DFT results

We ran r2SCAN on an N dangling bond (backed by two Si) with added CH3 near the interface of Si4O5N2 on Si(001) (distance from interface 2 into the amorphous Si₄O₅N₂: 4.5 Å) (remark: one site in one model; the site was built around H, so may be tight; a lower structure may be missing; not checked against measurements) and found that its passivation reaction energy (negative if exothermic) exchanging atoms with graphite and H2 molecules (Fermi level at mid-gap of Si) is -1.40 eV and its CH₄ passivation energy E_pass with 1/2 H₂ evolved (E_F = E_v + E_g/2 of Si, exothermic if negative) is -0.16 eV.